{"compound": "intermetallic Hf2Zr4Ni3Ru3", "space_group": "I4/mmm, No. 139", "method": "DFT (r2SCAN)", "N(E) within ~0.4 eV of E_F [states/eV per atom]": 0.776, "maximum zone-centre phonon frequency ω_max of the modelled cell [1/cm]": 215.1}
{"compound": "intermetallic MgZnZr2Bi2", "space_group": "Imma, No. 74", "method": "optB86b-vdW", "N(E) within ~0.4 eV of E_F [states/eV per atom]": 0.477}
{"compound": "intermetallic Ta5Ni", "space_group": "P-1, No. 2", "method": "DFT (r2SCAN)", "N(E) within ~0.4 eV of E_F [states/eV per atom]": 0.856, "maximum zone-centre phonon frequency ω_max of the modelled cell [1/cm]": 192.7}
{"compound": "intermetallic WNbAl10", "space_group": "P312, No. 149", "method": "DFT (r2SCAN)", "N(E) within ~0.4 eV of E_F [states/eV per atom]": 0.371}
{"compound": "intermetallic W5Cu", "space_group": "Cmmm, No. 65", "method": "OFR2", "N(E) within ~0.4 eV of E_F [states/eV per atom]": 0.839}
{"compound": "ordered PtSe1.2Te0.8", "space_group": "P3m1, No. 156", "method": "rVV10", "N(E) within ~0.4 eV of E_F [states/eV per atom]": 0.369}
{"compound": "intermetallic PtAu3Al8", "space_group": "Pm-3m, No. 221", "method": "hybrid DFT (HSE06)", "remark": "doubtful", "N(E) within ~0.4 eV of E_F [states/eV per atom]": 0.353, "ΔE_mix vs. Fm-3m AuAl2 and Fm-3m PtAl2 [meV per atom]": 2.469}
{"compound": "La6Te4SO", "space_group": "C2/m, No. 12", "system": "at 8 GPa", "method": "MS-PBEl", "N(E) within ~0.4 eV of E_F [states/eV per atom]": 0.493}
{"compound": "intermetallic Ta2Zr", "space_group": "C2/m, No. 12", "method": "DFT (r2SCAN)", "N(E) within ~0.4 eV of E_F [states/eV per atom]": 1.252, "maximum zone-centre phonon frequency ω_max of the modelled cell [1/cm]": 175.8}
{"compound": "CoNi2Si3P6", "space_group": "C2, No. 5", "method": "DFT (LDA)", "N(E) within ~0.4 eV of E_F [states/eV per atom]": 0.453}
{"compound": "tetragonal FeZr2", "method": "optB86b-vdW+SOC", "N(E) within ~0.4 eV of E_F [states/eV per atom]": 1.097}
{"compound": "In5N2PSbAs", "space_group": "Cm, No. 8", "method": "hybrid DFT (HSE06)", "N(E) within ~0.4 eV of E_F [states/eV per atom]": 0.058, "ΔE_mix vs. Imm2 In5N2PAs2 and Imm2 In5N2PSb2 [meV per atom]": 2.134}